When Ba3InO (space group Pm-3m) is calculated with DFT (r2SCAN) (remark: without LO-TO splitting), the highest phonon wavenumber at q = 0 (without LO–TO splitting) is 155 1/cm.
We ran optB88-vdW on Sr2TeI2 (space group R-3m, rhombohedral) and found that its ΔEf is -2.01 eV/atom.
We ran PET-OMAD-S (machine-learned potential) on SrSn4Se5 (space group Immm, orthorhombic) (-3% strain along the [010] axis, no transverse cell relaxation) and found that its energy difference ΔE with respect to the unstrained lattice is 10.83 meV per atom and its uniaxial stress (tension positive) is -4.556 GPa.
When Mg2Zn3S5 (space group Imm2) is calculated with DFT (PBEsol) (remark: without LO-TO splitting), the highest phonon wavenumber at q = 0 (without LO–TO splitting) is 367 1/cm.
When Ba2SrMgZn2Se6 (space group C2/m) is calculated with PET-OMat-S (machine-learned potential), the lowest ω_opt(Γ) (< 0 if imaginary) is 45.91 1/cm.
We ran DFT (r2SCAN) on ordered In0.75Ga0.25P0.25Sb0.75 (space group R3m, rhombohedral) and found that its V/N is 31.2 Å3/atom.
When SrPb5Te6 (space group C2/m) (at 1.5 GPa) is calculated with DFT (r2SCAN), the lattice parameter a is 7.958 Å, the cell length b is 13.78 Å, the c-axis length is 7.958 Å, the density is 7.625 g/cm³, the ⟨dNN⟩ is 3.231 Å and the minimum first-shell distance around Te is 3.222 Å.
We ran DFT-LDA on Sn2S3 (space group P-3m1) and found that its DOS within ~0.2 eV of EF is 0.408 states/eV per atom.